compound & space group & case & theory & remark & result \\
\hline
Ta$_{11}$MoSi$_{24}$ & C2 & (11$\bar{1}$) slab & r²SCAN & - & specific surface energy 2.1 J m⁻² \\
ZrTiIr & Pnma & (111) surface & r²SCAN & - & specific surface energy 2.2 J m⁻² \\
CuAu8 & I4/mmm & - & r²SCAN & - & density 17.86 g/cm³; formation energy with respect to competing phases 7 meV/atom; cohesive energy (E$_{coh}$) 3.45 eV atom⁻¹; total DOS at the Fermi energy 0.27 per eV per atom \\
La$_{4}$GeSe$_{3}$ & I4/mmm & (101) slab & GGA-PBEsol & - & specific surface energy 0.9 J m⁻² \\
Pr2ScNbO7 & Imma & - & HSE & - & formation energy from the elements -3.4 eV atom⁻¹ \\
Er$_{5}$As$_{4}$Se & Immm & (010) slab & RPBE & - & adsorption energy of atomic nitrogen at the GGA-RPBE level 0.78 eV \\
Zr$_{4}$NbN$_{4}$ & I4/m & (001) slab & r²SCAN & - & specific surface energy 1.7 J m⁻² \\
Zr$_{2}$Pt & I4/mcm & (101) slab & r²SCAN & - & work function φ 3.6 eV \\
Zr$_{4}$SnS$_{8}$ & R$\bar{3}$m & - & HSE & - & computed bandgap energy 0.0 eV \\
Mn$_{3}$As & Cmcm & - & r²SCAN & - & magnetization M 0.0 μB/atom \\
LiCuIn$_{2}$Te$_{4}$ & I$\bar{4}$ & - & HSE & - & computed E$_{g}$ (direct) 1.58 eV; computed energy gap including spin-orbit interaction 1.32 eV; density 5.31 g/cm³; formation energy with respect to competing phases 5 meV/atom \\
Pb$_{8}$Ge$_{7}$WF$_{48}$ & P$\bar{1}$ & - & PBE0 & the magnetic order is undecided & maximum on-site magnetic moment 0.92 μ_B; saturation magnetic polarisation J$_{s}$ 0.02 T \\